Y-doped tetragonal (P42/nmc) HfO2 with Y on 12.5% of cation sites and compensating vacancies on 3.12% of O sites, clamped to the polar phase's (111) plane at 0% biaxial strain, in its own lowest orientation, one quasi-random Hf28Y4O62 cell by LDA (remark: not checked against measurements; the tetragonal cell is distorted, and is tetragonal only on average) → calculated band gap (counting any defect levels) 4.31 eV
polar orthorhombic (Pca21) HfO2 with Ca on 3.12% of the cation sites and compensating vacancies on 1.56% of the O sites, (111) film at +1% biaxial strain, one quasi-random Hf31CaO63 cell by HSE06 on r²SCAN+rVV10 geometries (remark: not checked against measurements) → calculated band gap (counting any defect levels) 5.20 eV
BaTiO3 (perovskite, 8 f.u.) with Ti-for-Ba substitution (×1) and Ba vacancy (×1), lowest arrangement found, stress-free, space group Pm by DD-PBE0 on r²SCAN+rVV10 geometries (remark: not checked against measurements) → calculated band gap 3.37 eV
La-substituted wurtzite Al0.67Sc0.33N (16.7% cation-site substitution), (0001) film at -1% biaxial strain, one quasi-random Al24Sc16La8N48 cell, uniform polarization reversal through the layered hexagonal structure by HSE06 on r²SCAN+rVV10 geometries → calculated band gap (at the transition state) 2.30 eV
Sr-doped tetragonal (P42/nmc) HfO2 with Sr on 3.12% of cation sites and compensating vacancies on 1.56% of O sites, clamped to the polar phase's (001) plane at -2% biaxial strain, in its own lowest orientation, one quasi-random Hf31SrO63 cell by r2SCAN (remark: not checked against measurements; the tetragonal cell is distorted, and is tetragonal only on average) → calculated band gap (counting any defect levels) 4.83 eV
zinc-blende-type Al0.67Sc0.33N alloyed with Y at a cation fraction of 2.08%, stress-free, one quasi-random Al31Sc16YN48 cell by LDA (remark: the same calculation in HSE06 missed its lab check) → calculated band gap (counting any defect levels) 2.65 eV
monoclinic (P21/c) HfO2 with Ba on 3.12% of the cation sites and compensating vacancies on 1.56% of the O sites, clamped to the polar phase's (111) plane at +1% biaxial strain, in its own lowest orientation, one quasi-random Hf31BaO63 cell by PBEsol (remark: not checked against measurements) → calculated band gap (counting any defect levels) 3.90 eV
polar orthorhombic (Pca21) Hf0.5Zr0.5O2 with Ce on 6.25% of the cation sites, stress-free, one quasi-random Hf15Zr15Ce2O64 cell, uniform polarization reversal with oxygen crossing the cation planes, through Pbcm by HSE06 on r²SCAN+rVV10 geometries → calculated band gap (at the transition state) 3.99 eV
monoclinic (P21/c) ZrO2 with Al on 9.38% of the cation sites and V on 9.38% of the cation sites, stress-free, one quasi-random Zr26Al3V3O64 cell by HSE06 (remark: not checked against measurements) → calculated band gap (counting any defect levels) 3.76 eV
polar orthorhombic HfO2 (space group Pca2₁), (011) film at +2% biaxial strain, uniform polarization reversal through the tetragonal structure by HSE06 on r²SCAN+rVV10 geometries (remark: the tetragonal structure is distorted) → calculated band gap (at the transition state) 6.27 eV
5-layer stack of WS2 in AbA CaC AbA BaB AcA stacking, sites lettered from the bottom, anions in capitals by optB86b-vdW (remark: not checked against measurements) → calculated band gap 1.10 eV
wurtzite AlN with Gd on 25% of the cation sites, stress-free, one quasi-random Al36Gd12N48 cell by HSE06 (remark: this method missed its lab check; 4f levels left out) → calculated band gap (counting any defect levels) 3.90 eV
Er-doped tetragonal (P42/nmc) ZrO2 with Er on 6.25% of cation sites and compensating vacancies on 1.56% of O sites, stress-free, one quasi-random Zr30Er2O63 cell by HSE06 on r²SCAN+rVV10 geometries (remark: not checked against measurements; 4f levels left out) → calculated band gap (counting any defect levels) 5.63 eV
La-doped polar orthorhombic Hf0.5Zr0.5O2 (Pca2₁) with La on 6.25% of cation sites and charge-compensating vacancies on 1.56% of O sites, clamped to the polar phase's (111) plane at -1% biaxial strain, in its own lowest orientation, one quasi-random Hf15Zr15La2O63 cell by PBEsol (remark: not checked against measurements) → calculated band gap (counting any defect levels) 3.48 eV
polar o-ZrO2 with 6.25% of the cations replaced by Ge, (001) film at +2% biaxial strain, one quasi-random Zr30Ge2O64 cell by HSE06 on r²SCAN+rVV10 geometries (remark: not checked against measurements) → calculated band gap (counting any defect levels) 5.50 eV
Ca-Ta co-doped h-BN-like GaN (25% Ca, 12.5% Ta of cation sites), constrained to be planar, stress-free, one quasi-random Ga30Ca12Ta6N48 cell by HSE06 on r²SCAN+rVV10 geometries (remark: this method missed its lab check) → calculated band gap (counting any defect levels) 2.37 eV